Calculated properties

We ran DFT-HSE06 on Cs2AuBrF8 (Immm) and found that its calculated band-gap energy is 4.25 eV.
When Sc$_6$Al$_2$C (Fm$\bar{3}$m, cubic) is calculated with DFT-r2SCAN, the mean Bader effective charge Q$_B$ of Sc is 1.31 e, the mean Bader effective charge Q$_B$ of Al is -2.34 e and the mean Bader effective charge Q$_B$ of C is -2.44 e.
When GeV$_2$I$_6$ (C2/m, monoclinic) is calculated with r²SCAN+U+rVV10, the mean Bader effective charge Q$_B$ of Ge is 0.75 e, the mean Bader effective charge Q$_B$ of V is 1.22 e and the mean Bader effective charge Q$_B$ of I is -0.53 e.
We ran r²SCAN+rVV10 on Ag$_2$ReBr$_6$ (R$\bar{3}$, rhombohedral) and found that its hole effective mass m$_h$* in the (001) plane is 2.4 m0 and its hole effective mass along [001] is 6.4 m0.
We ran DFT-HSE06 on FePtInO$_6$ (P4$_2$nm, tetragonal) and found that its calculated E$_g$ (direct) is 0.92 eV.
We ran r²SCAN shifted to the HSE06 gap on ThFr2F6 (P-62m) and found that its photon energy hν at the 1 per micron onset of direct absorption is 8.25 eV, its calculated absorption edge offset above E$_g$ is 0.16 eV, its photon energy hν at the 10 per micron onset of direct absorption is 8.96 eV, its absorption coefficient at 589 nm from direct transitions is 0.00 per μm and its ideal solar conversion efficiency of a 0.5 micron thick PV cell without phonon-assisted absorption is 0.0 %.
We ran DFT-r2SCAN on Sb-121 Mossbauer data on TiSnSb (Fddd, orthorhombic) and found that its isomeric shift of Sb referred to InSb is -0.60 mm/s, its electric quadrupole interaction parameter eQV_zz for antimony is 9.18 mm/s, its V$_{zz}$ at the Sb nucleus is -20.9 ×10²¹ V/m² and its EFG asymmetry parameter η at the Sb site is 0.71.
When CsZnAlAs2 (Cmme) is calculated with r²SCAN+rVV10, the electron effective mass m* is 0.35 m0.
We ran DFT-r2SCAN on orthorhombic perovskite PrRhO$_3$ and found that its V$_{zz}$ at the Rh nucleus is -2.79 ×10²¹ V/m² and its EFG asymmetry parameter η at the Rh site is 0.68.
When CrAuS4 (P2/m) is calculated with r²SCAN shifted to the HSE06 gap, the calculated absorption edge offset above E$_g$ is 1.00 eV, the photon energy hν at the 10 per micron onset of direct absorption is 2.29 eV, the absorption coefficient at 589 nm from direct transitions is 4.6 per μm and the ideal solar conversion efficiency of a 0.5 micron thick PV cell without phonon-assisted absorption is 10.2 %.
We ran r²SCAN+rVV10 on NaAg$_2$BiI$_6$ (R3, rhombohedral) and found that its heat of formation is -0.57 eV/atom.
We ran DFT-HSE06 on SrSO$_4$ (I4$_1$/a, tetragonal) and found that its calculated band-gap energy is 7.97 eV.
When osarsite (OsAsS) is calculated with r²SCAN + SOC, the valence-band spin-splitting energy is 0.00 meV, the spin-splitting coefficient α$_{VB}$ is 0.00 eV Å, the conduction-electron spin splitting is 0.00 meV and the linear spin-splitting coefficient of the conduction band is 0.00 eV Å.
We ran DFT-r2SCAN on BaRh (Pnma, orthorhombic) and found that its free-carrier plasma energy without interband screening is 1.82 eV, its smallest principal Drude plasma energy ħω_p is 0.70 eV, its lowest plasmon frequency is 8.34 eV, its solar-weighted absorptance of an optically thick sample is 50 %, its VLT (10 nm film) is 27 % and its hyperbolic bandwidth is 0.21 eV.
We ran DFT-r2SCAN on CaIrP (I4$_1$md, tetragonal) and found that its R at λ = 450 nm is 49 %, its R at λ = 550 nm is 45 %, its R at λ = 633 nm is 50 % and its R at λ = 650 nm is 51 %.
When Cu$_5$Au$_6$In (P2/m, monoclinic) is calculated with DFT-r2SCAN, the N(E$_F$) with SOC is 0.29 per eV per atom.
When Pd4In3Ga (P4/mmm) is calculated with DFT-r2SCAN, the real part ε$_1$ of the complex permittivity for 633 nm light is -4.3 and the dielectric loss factor ε″ at 633 nm wavelength is 7.5.
When Ca$_2$PdSnO$_6$ (P2$_1$/c, monoclinic) is calculated with DFT-r2SCAN, the V$_{zz}$ at the Ca nucleus is -2.63 ×10²¹ V/m², the EFG asymmetry parameter η at the Ca site is 0.26, the unsigned quadrupole coupling constant (QCC) of Ca is 2.59 MHz, the position of the highest-frequency peak in the calcium NQR spectrum is 0.552 MHz, the V$_{zz}$ at the Sn nucleus is -2.13 ×10²¹ V/m² and the EFG asymmetry parameter η at the Sn site is 0.31.
When K$_6$Au$_2$HgO (C2/m, monoclinic) is calculated with DFT-r2SCAN, the imaginary part of the interband dielectric function at 0.5 eV is 18, the imaginary part of the interband dielectric function at 0.75 eV is 10, the imaginary part of the interband dielectric function at 1 eV is 7.9, the imaginary part of the interband dielectric function at 1.25 eV is 5.5, the imaginary part of the interband dielectric function at 1.5 eV is 3.8 and the imaginary part of the interband dielectric function at 2 eV is 4.1.
We ran DFT-r2SCAN on fluorite-type PtIn$_2$ (remark: metallic, and in good metals electrons carry most of the heat) and found that its Wiedemann–Franz estimate of κ$_e$ at T = 300 K is 130 W/mK, its bulk/shear modulus ratio is 3.45, its compressional wave velocity is 3.74 km/s, its shear-wave speed c$_s$ is 1.71 km/s, its Debye velocity is 1.93 km/s, its Debye temperature is 205 K and its minimal lattice thermal conductivity (k$_{min}$) is 0.51 W/mK.
We ran DFT-r2SCAN on CaAuAl (P-62m) and found that its hyperbolic bandwidth is 0.00 eV and its mean ε2 over 800–2500 nm (interband only, no Drude term) is 37.
We ran DFT-r2SCAN on BaMgIrSi (P4/nmm, tetragonal) and found that its R at λ = 450 nm is 33 %, its R at λ = 550 nm is 41 %, its R at λ = 633 nm is 47 % and its R at λ = 650 nm is 48 %.
We ran DFT-r2SCAN on Sr$_4$YbF$_{10}$ (I4/mmm, tetragonal) and found that its number of 5d electrons per ytterbium atom in filled states is 0.6, its mean energy of the filled ytterbium 5d states measured from the Fermi level is -8.96 eV, its number of 4f electrons per ytterbium atom in filled states is 13.7, its mean energy of the filled ytterbium 4f states measured from the Fermi level is -0.13 eV, its number of 2p electrons per fluorine atom in filled states is 5.7 and its mean energy of the filled fluorine 2p states measured from the Fermi level is -8.36 eV.
We ran DFT-r2SCAN on Tm$_2$CdGe$_2$ (P4/mbm, tetragonal) and found that its imaginary part of the interband dielectric function at 0.5 eV is 25, its imaginary part of the interband dielectric function at 0.75 eV is 20, its imaginary part of the interband dielectric function at 1 eV is 19, its imaginary part of the interband dielectric function at 1.25 eV is 20, its imaginary part of the interband dielectric function at 1.5 eV is 21 and its imaginary part of the interband dielectric function at 2 eV is 18.
When SrGa$_2$Ge$_2$ (Pnma, orthorhombic) is calculated with DFT-r2SCAN, the average volume of strontium atoms by Bader partitioning is 20.7 Å3, the average volume of gallium atoms by Bader partitioning is 19.7 Å3 and the average volume of germanium atoms by Bader partitioning is 27.2 Å3.
We ran DFT-r2SCAN on La2MoN3 (Immm) and found that its imaginary part of the interband dielectric function at 3 eV is 6.5 and its imaginary part of the interband dielectric function at 5 eV is 7.2.
When NaPtRhO$_4$ (Imma, orthorhombic) is calculated with DFT-r2SCAN, the electron effective mass m* is 1.30 m0.
We ran r²SCAN+rVV10 on Ag(HF$_2$)$_2$F$_2$ (C2/m, monoclinic) and found that its m*$_{DOS}$ (electrons) is 33 m0, its 300 K effective density of conduction-band states N$_C$ is 4.7e+21 per cm³, its energy separation to the next conduction band of the same spin is 0.33 eV, its effective mass (holes) is 5.0 m0, its hole mass m$_h$ along the layers is 5.2 m0 and its hole DOS mass m$_{dh}$ is 7.4 m0.
We ran r²SCAN shifted to the HSE06 gap + SOC on AcBiOSe$_2$ (P4/nmm, tetragonal) and found that its refractive index in the long-wavelength limit is 4.40, its high-frequency dielectric constant is 19.3, its refractive index at 589 nm is 2.87, its Δn(λ → ∞) is 1.893, its optical anisotropy Δn (589 nm) is 0.048 and its photon energy hν at the 1 per micron onset of direct absorption is 0.52 eV.
When Ca$_3$La$_5$Te$_8$ (R$\bar{3}$m, rhombohedral) is calculated with r²SCAN+rVV10, the cell volume per atom is 33.0 Å3/atom.
We ran DFT-r2SCAN on V$_3$NiP$_2$ (Pmc2$_1$, orthorhombic) and found that its N(E$_F$) is 0.62 per eV per atom.
When BaPb2F6 (C2/m) is calculated with DFT-r2SCAN, the heat of formation is -3.00 eV/atom.